DFT results

Calculations on the (11-20) surface of IrSb (P63/mmc) (6.0 Å film) with optPBE-vdW yield an electronic density of states near the Fermi level (within about 0.2 eV) of 0.831 states/eV per atom.
Calculations on neutral V_Rh in Rh3Co (P6_3/mmc) (supercell of 24 atoms) with r²SCAN yield an average outward breathing displacement of the defect's nearest neighbours of -0.033 Å and a maximum displacement of a host atom from its unrelaxed position of 0.055 Å.
Calculations on Si substituting for Al (site 2 of 3) in In2Ga2Al3N7 (R3m) (16.7% Si) with r²SCAN yield a cell length a of 3.231 Å, a length of lattice vector c of 56.06 Å, a mean distance between the dopant and its 4 nearest neighbours of 1.876 Å and a volume change per atom of -0.315 %.
Calculations on the (100) facet of CaScTaIr2 (I-4m2) (slab thickness = 6.5 Å) with MS-B86bl yield a work function φ of 3.61 eV.
Calculations on a neutral Hf vacancy in Hf2Pt2InBi (I-42d) (24-atom cell, from the pure elements) with PBEsol yield a formation energy E_f of 3.56 eV.
Calculations on neutral Ti_Nb (site 2 of 3) in Zr2TiNb3N6 (P3m1) (supercell of 48 atoms) with HISS yield an electronic density of states near the Fermi level (within about 0.4 eV) of 0.268 states/eV per atom.
With HISS, we obtain for the (100) facet of Mg2CdZn2Se5 (I-4m2) (slab thickness = 4.1 Å) a valence band maximum below the vacuum level of 6.73 eV.
Calculations on a thin (001)-oriented layer of ZrAg4 (approximately 14 Å thick, {110} in cubic notation, with copper replacing the outermost silver) with HSE12+SOC (remark: doubtful) yield a work function φ of 3.63 eV.
With r²SCAN, we obtain for neutral V_Al (next to 8 Al, 1 Mo and 3 Ta) in TaMoCuAl8 (Cm) (supercell of 33 atoms) an electronic density of states near the Fermi level (within about 0.4 eV) of 0.297 states/eV per atom.
Calculations on neutral V_C (next to 4 Hf and 2 Ta) in Hf2Ta2C3N (Pmmm) (supercell of 32 atoms) with mBEEF yield an electronic density of states near the Fermi level (within about 0.4 eV) of 0.269 states/eV per atom.
With MACE-MPA-0 (machine-learned potential), we obtain for the (001) facet of β-PbO2 (P4_2/mnm) (slab thickness = 6.8 Å) a surface energy of 1.13 J m⁻².
With r2SCAN+rVV10, we obtain for a neutral Te vacancy (site 3 of 3) in WMoSeTe3 (Pmm2) (24-atom cell, from the pure elements) a formation energy E_f of 2.76 eV.